First-principles data

formula  functional  remark  thermochemical threshold Eth(0 K) [eV]
gas-phase dissociative ionization e⁻ + RhCp(CO)(NMe3) → Rh(CO)(NMe3)⁺ + Cp + 2 e⁻  PBE0-D3(BJ)//ωB97X-D3(BJ)  not checked against measurements; a ground state's spin is unsure  9.45
the gas-phase ion-pair formation e⁻ + B(OMe)3 → B(OMe)2⁺ + OCH3⁻ + e⁻  CCSD(T)//ωB97X-D3(BJ)  not checked against measurements  10.32
gas-phase reaction e + MnOCl2 → MnOCl⁺ + Cl + 2e with rearrangement of the fragment ion  r2SCAN-D4//ωB97X-D3(BJ)  not checked against measurements; a ground state's spin is unsure  13.71
dissociative ionization of gaseous Sr(OH) to Sr + OH⁺ + 2 e⁻ by electron impact  B2GP-PLYP-D3(BJ)//ωB97X-D3(BJ)  not checked against measurements  16.98
Br⁻ formation from gaseous GeClBr by electron-induced ion-pair dissociation, leaving GeCl⁺  B2GP-PLYP-D3(BJ)//ωB97X-D3(BJ)  not checked against measurements  7.57
gas-phase reaction e + TiH2Cl2 → TiH2Cl⁺ + Cl + 2e with rearrangement of the fragment ion  ωB97M-V//ωB97X-D3(BJ)  not checked against measurements; unsure, as CCSD(T) disagrees  11.62
gas-phase dissociative electron attachment e⁻ + Al(iPr)3 → Al(iPr)2⁻ + iPr  ωB97M-V//ωB97X-D3(BJ)  not checked against measurements  1.99
V(SH)3⁺ + SH + 2e⁻ channel in electron ionization of gas-phase V(SH)4  CCSD(T)//ωB97X-D3(BJ)  not checked against measurements; some of this molecule's thresholds have a large triples correction; spin-contaminated  10.86
gas-phase dissociative electron attachment e⁻ + MoCpH(CO)2 → MoH(CO)2⁻ + Cp  PBE0-D3(BJ)//ωB97X-D3(BJ)  not checked against measurements; a ground state's spin is unsure  2.62
the gas-phase dissociative ionization e⁻ + GaH(NMe3) → Ga(NMe3) + H⁺ + 2 e⁻  B2GP-PLYP-D3(BJ)//ωB97X-D3(BJ)  not checked against measurements  16.38
F⁻ formation from gaseous RuFCl3 by electron-induced ion-pair dissociation, leaving RuCl3⁺  ωB97M-V//ωB97X-D3(BJ)  not checked against measurements; a ground state's spin is unsure  9.60
gas-phase dissociative ionization e⁻ + B(vinyl)2 → B(vinyl) + C2H3⁺ + 2 e⁻  CCSD(T)//ωB97X-D3(BJ)  not checked against measurements  12.45
the gas-phase dissociative ionization e⁻ + NHBr → NBr + H⁺ + 2 e⁻  B2GP-PLYP-D3(BJ)//ωB97X-D3(BJ)  not checked against measurements  16.92
the gas-phase dissociative ionization e⁻ + TaOF3 → TaOF2 + F⁺ + 2 e⁻  PBE0-D3(BJ)//ωB97X-D3(BJ)  not checked against measurements  23.85
the gas-phase dissociative electron attachment e⁻ + AlMe2(NEt2) → AlMe2 + NEt2⁻  r2SCAN-D4//ωB97X-D3(BJ)  not checked against measurements  3.12
gas-phase dissociative electron attachment e⁻ + CuCp(PMe3) → CuCp⁻ + PMe3  PBE0-D3(BJ)//ωB97X-D3(BJ)  not checked against measurements; a structure keeps a stray imaginary mode  1.43